Crystal  Functional  Remark  Standard deviation over sites of the lowest single-hop barrier for proton transfer to another O, charge +1 [eV]
interstitial H in a-InGaZnO4 cooled at a rate of 3 K ps⁻¹  HISS  a learned potential made the glass; not checked against measurements  0.24